Computed values

r²SCAN run on amorphous InGaZnO4, O atom (bonded to 1 Ga and 2 Zn; 2.69 Å from the defect) at an O vacancy holding one H (charge +1; as H on metal; the missing O was bonded to 1 In, 1 Ga and 1 Zn; nearest metals Ga at 1.7 Å, Zn at 2.1 Å, In at 2.3 Å, Zn at 2.8 Å and Zn at 3.0 Å) (remark: such values missed their lab check; a learned potential made the glass) finished: ¹⁷O QCC (C_Q) = 2.47 MHz, ηQ = 0.72